Calculated properties

cubic HgGa₂O₄ (Fd3̄m, no. 227) by DFT-r2SCAN → electrons per atom (filled shells, Hg 5d) 9.9, band centre from the valence band top (filled shells, Hg 5d) -4.54 eV, electrons per atom (filled shells, Ga 4s) 0.5, band centre from the valence band top (filled shells, Ga 4s) -5.62 eV, electrons per atom (filled shells, Ga 4p) 0.7, band centre from the valence band top (filled shells, Ga 4p) -3.52 eV
monoclinic Tl₃InCr₂Se₆ (C2/m, no. 12) by r2SCAN+rVV10 → electrons per atom (filled shells, Cr 3d) 4.7, band centre from the Fermi level (filled shells, Cr 3d) -2.62 eV, electrons per atom (filled shells, Se 4p) 4.6, band centre from the Fermi level (filled shells, Se 4p) -3.12 eV
tetragonal Cu₅ZnGa₂ (P4/mmm, no. 123) by DFT-r2SCAN → electrons per atom (filled shells, Ga 4p) 3.1, band centre from the Fermi level (filled shells, Ga 4p) -4.02 eV
hexagonal LiGdSn (P6₃mc, no. 186) by DFT-r2SCAN → electrons per atom (filled shells, Gd 5d) 2.1, band centre from the Fermi level (filled shells, Gd 5d) -1.76 eV, electrons per atom (filled shells, Gd 4f) 7.0, band centre from the Fermi level (filled shells, Gd 4f) -5.71 eV, electrons per atom (filled shells, Sn 5s) 1.4, band centre from the Fermi level (filled shells, Sn 5s) -7.11 eV
tetragonal Ta₄NiAs (I422, no. 97) by DFT-r2SCAN → electrons per atom (filled shells, Ta 5d) 4.1, band centre from the Fermi level (filled shells, Ta 5d) -2.48 eV, electrons per atom (filled shells, Ni 3d) 8.7, band centre from the Fermi level (filled shells, Ni 3d) -2.70 eV, electrons per atom (filled shells, As 4s) 1.4, band centre from the Fermi level (filled shells, As 4s) -13.34 eV
triclinic C₁₅H₁₂N₂O₄S (P1̄, no. 2) by r2SCAN+rVV10 → electrons per atom (filled shells, N 2p) 3.5, band centre from the valence band top (filled shells, N 2p) -5.50 eV, electrons per atom (filled shells, S 3p) 3.7, band centre from the valence band top (filled shells, S 3p) -4.37 eV
Cs2Ag2VTe4 (C222) by r2SCAN+rVV10 → electrons per atom (filled shells, Te 5s) 1.8, band centre from the Fermi level (filled shells, Te 5s) -11.20 eV, electrons per atom (filled shells, Te 5p) 4.8, band centre from the Fermi level (filled shells, Te 5p) -2.49 eV
tetragonal TiPdCd (P4/nmm, no. 129) by DFT-r2SCAN → electrons per atom (filled shells, Ti 3d) 2.9, band centre from the Fermi level (filled shells, Ti 3d) -1.46 eV, electrons per atom (filled shells, Pd 4d) 9.4, band centre from the Fermi level (filled shells, Pd 4d) -3.57 eV, electrons per atom (filled shells, Cd 4d) 10, band centre from the Fermi level (filled shells, Cd 4d) -9.33 eV
tetragonal ZnGa (P4/mmm, no. 123) by DFT-r2SCAN → electrons per atom (filled shells, Zn 3d) 10, band centre from the Fermi level (filled shells, Zn 3d) -7.90 eV, electrons per atom (filled shells, Ga 4s) 1.4, band centre from the Fermi level (filled shells, Ga 4s) -6.18 eV, electrons per atom (filled shells, Ga 4p) 2.6, band centre from the Fermi level (filled shells, Ga 4p) -4.38 eV
monoclinic Hf₂ZrPd₄Sb₄ (Pm, no. 6) by DFT-r2SCAN → electrons per atom (filled shells, Sb 5s) 1.5, band centre from the Fermi level (filled shells, Sb 5s) -10.35 eV, electrons per atom (filled shells, Sb 5p) 3.6, band centre from the Fermi level (filled shells, Sb 5p) -3.78 eV
V4Mo3Al (P4/mmm) by DFT-r2SCAN → electrons per atom (filled shells, V 3d) 3.9, band centre from the Fermi level (filled shells, V 3d) -1.71 eV, electrons per atom (filled shells, Mo 4d) 5.4, band centre from the Fermi level (filled shells, Mo 4d) -2.26 eV, electrons per atom (filled shells, Al 3p) 2.5, band centre from the Fermi level (filled shells, Al 3p) -2.90 eV
tetragonal MnPt₉Zn₂ (P4/mmm, no. 123) by DFT-r2SCAN → electrons per atom (filled shells, Mn 3d) 5.5, band centre from the Fermi level (filled shells, Mn 3d) -2.90 eV, electrons per atom (filled shells, Pt 5d) 9.0, band centre from the Fermi level (filled shells, Pt 5d) -3.41 eV, electrons per atom (filled shells, Zn 3d) 10, band centre from the Fermi level (filled shells, Zn 3d) -7.15 eV
Cs2BrClF8 (Immm) by DFT-r2SCAN → electrons per atom (filled shells, Cs 5p) 6.0, band centre from the valence band top (filled shells, Cs 5p) -5.54 eV, electrons per atom (filled shells, Br 4p) 3.3, band centre from the valence band top (filled shells, Br 4p) -3.90 eV, electrons per atom (filled shells, Cl 3p) 3.5, band centre from the valence band top (filled shells, Cl 3p) -4.89 eV
hexagonal Zr₄Ti₃ (P6₃/m, no. 176) by DFT-r2SCAN → electrons per atom (filled shells, Zr 4d) 3.2, band centre from the Fermi level (filled shells, Zr 4d) -1.60 eV, electrons per atom (filled shells, Ti 3d) 2.8, band centre from the Fermi level (filled shells, Ti 3d) -1.31 eV
rhombohedral Zr₂PtZn₁₆ (R3m, no. 160) by DFT-r2SCAN → electrons per atom (filled shells, Zr 4d) 3.8, band centre from the Fermi level (filled shells, Zr 4d) -1.89 eV, electrons per atom (filled shells, Pt 5d) 9.3, band centre from the Fermi level (filled shells, Pt 5d) -3.51 eV, electrons per atom (filled shells, Zn 3d) 10, band centre from the Fermi level (filled shells, Zn 3d) -7.86 eV
rhombohedral LiSbF₆ (R3̄, no. 148) by DFT-r2SCAN → electrons per atom (filled shells, Sb 5s) 0.6, band centre from the valence band top (filled shells, Sb 5s) -6.53 eV, electrons per atom (filled shells, Sb 5p) 0.8, band centre from the valence band top (filled shells, Sb 5p) -3.40 eV, electrons per atom (filled shells, F 2p) 5.6, band centre from the valence band top (filled shells, F 2p) -1.23 eV
tetragonal RhCuIn₂ (P4/mmm, no. 123) by DFT-r2SCAN → electrons per atom (filled shells, In 5p) 2.2, band centre from the Fermi level (filled shells, In 5p) -4.12 eV
monoclinic Mg₈PtBi₂ (C2/m, no. 12) by DFT-r2SCAN → electrons per atom (filled shells, Pt 5d) 9.5, band centre from the Fermi level (filled shells, Pt 5d) -3.44 eV, electrons per atom (filled shells, Bi 6s) 1.9, band centre from the Fermi level (filled shells, Bi 6s) -11.22 eV, electrons per atom (filled shells, Bi 6p) 4.8, band centre from the Fermi level (filled shells, Bi 6p) -2.70 eV
hexagonal Zr₅Rh₃ (P6₃/mcm, no. 193) by DFT-r2SCAN → electrons per atom (filled shells, Zr 4d) 3.0, band centre from the Fermi level (filled shells, Zr 4d) -2.17 eV, electrons per atom (filled shells, Rh 4d) 8.3, band centre from the Fermi level (filled shells, Rh 4d) -3.16 eV
tetragonal Zr₄RhAl (I422, no. 97) by DFT-r2SCAN → electrons per atom (filled shells, Zr 4d) 3.0, band centre from the Fermi level (filled shells, Zr 4d) -1.38 eV, electrons per atom (filled shells, Rh 4d) 8.3, band centre from the Fermi level (filled shells, Rh 4d) -2.99 eV, electrons per atom (filled shells, Al 3p) 2.4, band centre from the Fermi level (filled shells, Al 3p) -2.17 eV
Sc3Ni4Ge4 (Immm) by DFT-r2SCAN → electrons per atom (filled shells, Ge 4p) 3.2, band centre from the Fermi level (filled shells, Ge 4p) -3.56 eV
ScHf2CuAu2Zn3 (Amm2) by DFT-r2SCAN → electrons per atom (filled shells, Au 5d) 9.5, band centre from the Fermi level (filled shells, Au 5d) -5.77 eV, electrons per atom (filled shells, Zn 3d) 9.9, band centre from the Fermi level (filled shells, Zn 3d) -7.27 eV
triclinic C₁₄H₁₀BrN₃O₃ (P1, no. 1) by r2SCAN+rVV10 → electrons per atom (filled shells, C 2p) 2.7, band centre from the valence band top (filled shells, C 2p) -4.81 eV, electrons per atom (filled shells, H 1s) 0.7, band centre from the valence band top (filled shells, H 1s) -5.97 eV, electrons per atom (filled shells, O 2p) 4.5, band centre from the valence band top (filled shells, O 2p) -3.43 eV
monoclinic Sr₃InGa (C2/m, no. 12) by DFT-r2SCAN → electrons per atom (filled shells, In 5s) 1.6, band centre from the Fermi level (filled shells, In 5s) -5.11 eV, electrons per atom (filled shells, In 5p) 3.1, band centre from the Fermi level (filled shells, In 5p) -1.02 eV, electrons per atom (filled shells, Ga 4s) 1.5, band centre from the Fermi level (filled shells, Ga 4s) -5.73 eV
cubic Ba₂Ca₆Pt (Fm3̄m, no. 225) by DFT-r2SCAN → electrons per atom (filled shells, Ba 5p) 6.0, band centre from the Fermi level (filled shells, Ba 5p) -14.54 eV, electrons per atom (filled shells, Pt 5d) 9.5, band centre from the Fermi level (filled shells, Pt 5d) -3.28 eV
hexagonal HfTa₂B₆ (P6/mmm, no. 191) by DFT-r2SCAN → electrons per atom (filled shells, Hf 5d) 3.1, band centre from the Fermi level (filled shells, Hf 5d) -5.15 eV, electrons per atom (filled shells, Ta 5d) 3.9, band centre from the Fermi level (filled shells, Ta 5d) -4.83 eV, electrons per atom (filled shells, B 2p) 2.5, band centre from the Fermi level (filled shells, B 2p) -6.47 eV
trigonal MgTi₃S₆ (P3̄m1, no. 164) by r2SCAN+rVV10 → electrons per atom (filled shells, Ti 3d) 2.7, band centre from the Fermi level (filled shells, Ti 3d) -3.29 eV, electrons per atom (filled shells, S 3p) 4.7, band centre from the Fermi level (filled shells, S 3p) -3.99 eV
VFe4Rh (F-43m) by DFT-r2SCAN → electrons per atom (filled shells, V 3d) 3.8, band centre from the Fermi level (filled shells, V 3d) -1.86 eV, electrons per atom (filled shells, Fe 3d) 6.7, band centre from the Fermi level (filled shells, Fe 3d) -2.61 eV, electrons per atom (filled shells, Rh 4d) 8.4, band centre from the Fermi level (filled shells, Rh 4d) -2.57 eV
triclinic C₇H₁₀CuN₂O₆ (P1̄, no. 2) by r2SCAN+rVV10 → electrons per atom (filled shells, C 2p) 2.4, band centre from the valence band top (filled shells, C 2p) -6.21 eV, electrons per atom (filled shells, O 2p) 4.7, band centre from the valence band top (filled shells, O 2p) -4.44 eV
La3Ni2Ru4 (P-1) by DFT-r2SCAN → electrons per atom (filled shells, La 5d) 2.3, band centre from the Fermi level (filled shells, La 5d) -2.52 eV, electrons per atom (filled shells, La 4f) 0.3, band centre from the Fermi level (filled shells, La 4f) -1.63 eV, electrons per atom (filled shells, Ni 3d) 8.8, band centre from the Fermi level (filled shells, Ni 3d) -1.68 eV
Sr2Pd15Au2 (R-3m) by DFT-r2SCAN → electrons per atom (filled shells, Pd 4d) 9.4, band centre from the Fermi level (filled shells, Pd 4d) -2.42 eV, electrons per atom (filled shells, Au 5d) 9.8, band centre from the Fermi level (filled shells, Au 5d) -3.93 eV
rhombohedral Ni₄Ga₃ (R3̄, no. 148) by DFT-r2SCAN → electrons per atom (filled shells, Ni 3d) 8.9, band centre from the Fermi level (filled shells, Ni 3d) -2.05 eV, electrons per atom (filled shells, Ga 4s) 1.1, band centre from the Fermi level (filled shells, Ga 4s) -7.73 eV, electrons per atom (filled shells, Ga 4p) 2.4, band centre from the Fermi level (filled shells, Ga 4p) -4.62 eV